Simulation summary

AlEt3 adsorbed on a free monolayer of MoS2, non-dissociative adsorption, θ = 0.72 nm⁻²; r²SCAN+rVV10; shortest nonbonded distance from Al of the adsorbed species to S of the substrate surface: 2.97 Å